Simulation summary

| Compound | Method | Remark | Reaction energy (each species adsorbed separately) [eV] |
|---|---|---|---|
| loss of one H atom from adsorbed CH₃CC to the Al/Ir-terminated IrAl(110) surface, leaving CH₂CC* and H* | rev-vdW-DF2 | not checked against measurements | 0.10 |